Computed values

compound  symmetry  system  method  remark  result
RuSi  Pm-3m  solute Zn atoms, chemical-potential range limited by precipitation of the pure elements or by vacancies forming spontaneously, without other compounds as competing phases  PBEsol on r²SCAN geometries  the same calculation in r2SCAN missed its lab check; may not be converged with the cell's size; this route is in doubt  Q (V_Si mechanism, equilibrium, Ru-rich, from the most stable site) 2.21 eV; equilibrium Ea for Si-vacancy-assisted diffusion from the ground-state site, Si-rich 3.13 eV
CoSi2  Fm-3m  solute Bi atoms, chemical-potential range limited by precipitation of the pure elements or by vacancies forming spontaneously, without other compounds as competing phases  optB86b-vdW on r²SCAN geometries  the same calculation in r2SCAN missed its lab check; this route is in doubt  Q (V_Si mechanism, equilibrium, Co-rich, from the most stable site) 1.93 eV; equilibrium Ea for Si-vacancy-assisted diffusion from the ground-state site, Si-rich 2.60 eV
ZrSi2  Cmcm  dissolved Be, rich limits set by the pure elements or spontaneous vacancies, ignoring other compounds  optB86b-vdW on r²SCAN geometries  the same calculation in r2SCAN missed its lab check  Q (V_Si mechanism, equilibrium, Zr-rich, from the most stable site) 1.51 eV; equilibrium Ea for Si-vacancy-assisted diffusion from the ground-state site, Si-rich 2.51 eV
TiSi  Pnma  solute Ag atoms, chemical-potential range limited by precipitation of the pure elements or by vacancies forming spontaneously, without other compounds as competing phases  RPBE on r²SCAN geometries  the same calculation in r2SCAN missed its lab check; this route is in doubt  Q (V_Si mechanism, equilibrium, Ti-rich, from the most stable site) 3.82 eV; equilibrium Ea for Si-vacancy-assisted diffusion from the ground-state site, Si-rich 5.92 eV